Q: What does DFT (PBEsol) give for Sc₃In (#194) (same cell size and shape as Ti₃In) (remark: without LO-TO splitting)?
A: The top zone-centre optical mode is 323 1/cm.

Task: estimate the DFT (PBEsol) result for barium digermanate (#2).
Answer: ε(0) 15

Task: estimate the DFT (PBEsol) result for Ga₂STe₂ (#109) (remark: doubtful: the cell is unstable against strain in DFT).
Answer: C11 66.01 GPa, C12 13.93 GPa, C13 5.93 GPa, C33 34.44 GPa and C44 12.35 GPa

Q: What does r2SCAN meta-GGA give for YSc₅WO₁₂ (#1) (under biaxial strain of -2% in the (001) plane)?
A: The theoretical bandgap is 3.7 eV.

Q: What does PET-OMAD-S (machine-learned potential) give for GeSiC2 (R3m)?
A: The arithmetic mean of the Voigt and Reuss shear moduli is 157.2 GPa, the polycrystalline Young's modulus (Hill) is 371.9 GPa, the C11 is 433.2 GPa, the C12 is 93.56 GPa, the C13 is 60.26 GPa and the C33 is 464.0 GPa.

Q: What does PET-MAD-S 1.6+D3(BJ) (machine-learned potential) give for Y₂InCu₃O₆ (#12) (pressure: 8 GPa)?
A: The average volume per atom is 14 Å³/atom.

Q: What does SevenNet-l3i5+D3(BJ) (machine-learned potential) give for InAlSe₃ (#12)?
A: The minimum optical phonon frequency ω_min at the Γ point (imaginary modes negative) is 34.99 1/cm.

Q: What does optB86b-vdW give for Ag₃TeO₄F (#215)?
A: The mean density of states in a window of roughly ±0.2 eV centred on EF is 0.340 states/eV per atom.